DFT results

hexagonal Nb4ZnC2As in P-6m2, +0.75% (0001) biaxial strain by DFT (r2SCAN) -> computed bandgap 0.0 eV
CaPbMo2O8 in I-4 by vdW-DF-C09 -> computed bandgap 2.7 eV
orthorhombic MnB4 in Pnnm by vdW-DF2 -> computed bandgap 0.0 eV
rhombohedral Nb3Ru4In in R-3m, +1.5% (0001) biaxial strain by hybrid DFT (HSE06) -> computed bandgap 0.0 eV
trigonal Ru7Rh2Ni in P3m1 by DFT-PBEsol -> computed bandgap 0.0 eV
monoclinic HfZrTiTe6 in Cm, +2% strain applied along the [010] axis by DFT (LDA) -> computed bandgap 0.0 eV
tetragonal Ag2ZnF4 in I4/mmm by hybrid DFT (HSE06) -> computed bandgap 3.0 eV
orthorhombic ordered CdS0.75Te0.25 in Cmmm by hybrid DFT (HSE06) -> computed bandgap 0.0 eV
tetragonal Au5Cu3 in I4mm, at 2 gigapascals by hybrid DFT (HSE06) -> computed bandgap 0.0 eV
rhombohedral NiZrO3 in R-3 by hybrid DFT (HSE06) (remark: doubtful: two programs disagree under PBEsol) -> computed bandgap 5.1 eV
trigonal PbSnZnSe3 in P3m1 by WC -> computed bandgap 0.0 eV
trigonal Nb2CoNi2Si4 in P3m1 by vdW-DF-cx -> computed bandgap 0.0 eV
Sc2InS in R-3m by WC -> computed bandgap 0.0 eV
rhombohedral Sn2GeS6 in R-3, at 3 gigapascals by rev-vdW-DF2 -> computed bandgap 0.7 eV
cubic Ca6In2O in Fm-3m, +2% (110) biaxial strain by HSE03 -> computed bandgap 0.0 eV
stannite Cu2ZnSiTe4, -3% (110) biaxial strain by hybrid DFT (HSE06) -> computed bandgap 0.7 eV; vs measured: unstrained Cu2ZnSiTe4 (stannite, I-42m): band gap = 1.47 eV (300 K, direct)
monoclinic ordered CaPb2Se1.5S1.5 in P2/m by HISS -> computed bandgap 1.7 eV
trigonal Al2B2N3As in P3m1, in the unit cell of Ga2B2N3As by OFR2 -> computed bandgap 0.0 eV
trigonal AuAg2SnBi in P3m1 by HSE12s -> computed bandgap 0.0 eV
monoclinic V8CrMn in C2/m by DFT-PBEsol -> computed bandgap 0.0 eV
cubic IrAg7 in Fm-3m, at 12 gigapascals by hybrid DFT (HSE06) -> computed bandgap 0.0 eV
monoclinic CaSnZn2O4 in P2/m by hybrid DFT (HSE06) -> computed bandgap 1.1 eV
trigonal K2AlF6 in P-3m1, at 10 gigapascals by DFT-PBEsol -> computed bandgap 0.0 eV
monoclinic ordered Mg0.5Zn0.5S0.5Se0.5 in Pm, +0.8% (001) biaxial strain by hybrid DFT (HSE06) -> computed bandgap 3.1 eV